r²SCAN gives a pair made of interstitial O and a Ti substitutional on Hf in ferroelectric orthorhombic HfO2 (in its lowest form at each charge) (remark: not checked against measurements) a lowest principal value of the elastic dipole (positive if it expands the crystal) (charge +2, Fermi level at the valence band top) of -3.9 eV, a middle principal value of the elastic dipole (positive if it expands the crystal) (charge +2, Fermi level at the valence band top) of 0.5 eV and a highest principal value of the elastic dipole (positive if it expands the crystal) (charge +2, Fermi level at the valence band top) of 15.4 eV.